First-principles data

r²SCAN+rVV10 predicts that Ni2PtSe6 (space group C2/m) has a Re ε_r at 633 nm wavelength of -0.58 and an imaginary part of the dielectric constant at a wavelength of 633 nm of 23.
DFT-r2SCAN predicts that Ca2RhAl3 (space group P6_3/mmc) has a Re ε_r at 633 nm wavelength of -1.5 and an imaginary part of the dielectric constant at a wavelength of 633 nm of 21.
DFT-r2SCAN predicts that In5Sn7 (space group Pmm2) has a Re ε_r at 633 nm wavelength of -43 and an imaginary part of the dielectric constant at a wavelength of 633 nm of 23.
DFT-r2SCAN predicts that Rh4GaSi3 (space group R3) has a Re ε_r at 633 nm wavelength of 12 and an imaginary part of the dielectric constant at a wavelength of 633 nm of 11.
DFT-r2SCAN predicts that Ca4MgZn3 (space group R-3m) has a Re ε_r at 633 nm wavelength of -3.6 and an imaginary part of the dielectric constant at a wavelength of 633 nm of 12.
DFT-r2SCAN gives InSn4 (space group Immm) a Re ε_r at 633 nm wavelength of -38 and an imaginary part of the dielectric constant at a wavelength of 633 nm of 31.
DFT-r2SCAN gives Sc5CoIr4 (space group P4/mmm) a Re ε_r at 633 nm wavelength of -7.8 and an imaginary part of the dielectric constant at a wavelength of 633 nm of 14.
DFT-r2SCAN gives Y5RuZn4 (space group P4/mmm) a Re ε_r at 633 nm wavelength of 1.1 and an imaginary part of the dielectric constant at a wavelength of 633 nm of 18.
DFT-r2SCAN gives Y3BiS2 (space group P-3m1) a Re ε_r at 633 nm wavelength of -5.0 and an imaginary part of the dielectric constant at a wavelength of 633 nm of 7.0.
DFT-r2SCAN gives Zr5Fe3 (space group P4/mmm) a Re ε_r at 633 nm wavelength of -2.7 and an imaginary part of the dielectric constant at a wavelength of 633 nm of 23.
DFT-r2SCAN predicts that Ca2Pt6SiB (space group R-3m) has a Re ε_r at 633 nm wavelength of -0.01 and an imaginary part of the dielectric constant at a wavelength of 633 nm of 20.
DFT-r2SCAN gives Nb2Pd9Cu (space group P4/mmm) a Re ε_r at 633 nm wavelength of -1.4 and an imaginary part of the dielectric constant at a wavelength of 633 nm of 44.